PET-OMAD-S (machine-learned potential) run on SnSi5 [#44], -2% isotropic strain within the (001) plane finished: elastic strain energy = 6.642 meV per atom, direction-averaged in-plane stress σip (positive for tension) = -2.473 GPa
r²SCAN run on PbSnSSe [#25], -1.5% isotropic strain within the (001) plane finished: elastic strain energy = 3.878 meV per atom, direction-averaged in-plane stress σip (positive for tension) = -1.499 GPa
SevenNet-0 (machine-learned potential) run on NiAs-type MnSb [P63/mmc], +2% biaxial strain in the (0001) plane, other dimensions held finished: elastic strain energy = 5.648 meV per atom, direction-averaged in-plane stress σip (positive for tension) = 2.173 GPa
PET-MAD-S 1.6 (machine-learned potential) run on Zr3Sc [#221], +2.25% shear deformation between [110] and [001] finished: elastic strain energy = 1.294 meV per atom, σ_shear = 0.821 GPa
SevenNet-l3i5 (machine-learned potential) run on eta-Fe2C, +1.5% isotropic strain within the (100) plane finished: elastic strain energy = 2.439 meV per atom, direction-averaged in-plane stress σip (positive for tension) = 2.696 GPa
PET-OMat-S (machine-learned potential) run on CuZnO2 [#115], biaxially strained by +3% in the (001) plane, cell otherwise fixed finished: elastic strain energy = 17.09 meV per atom, direction-averaged in-plane stress σip (positive for tension) = 7.125 GPa
PBEsol run on Y2Sc5GaN8 [#123], +1% isotropic strain within the (001) plane finished: elastic strain energy = 2.766 meV per atom, direction-averaged in-plane stress σip (positive for tension) = 3.670 GPa
PBE+D3(BJ) run on CuAu-ordered Ga0.5Al0.5N, +3% isotropic strain within the (110) plane finished: elastic strain energy = 15.01 meV per atom, direction-averaged in-plane stress σip (positive for tension) = 6.895 GPa
SevenNet-0 (machine-learned potential) run on rock-salt SrTe [#225], uniaxially strained by -1.2% along [001] finished: elastic strain energy = 0.966 meV per atom, uniaxial stress (tension positive) = -0.694 GPa
PBE run on CaTl2Si2 [#99], -0.5% isotropic strain within the (110) plane finished: elastic strain energy = 0.306 meV per atom, direction-averaged in-plane stress σip (positive for tension) = -0.309 GPa
AM05 run on w-InN, uniaxially strained by -0.5% along [0001] finished: elastic strain energy = 0.234 meV per atom, uniaxial stress (tension positive) = -0.862 GPa
PBE run on RhSi [#14], uniaxially strained by -2.4% along [001] finished: elastic strain energy = 5.836 meV per atom, uniaxial stress (tension positive) = -5.676 GPa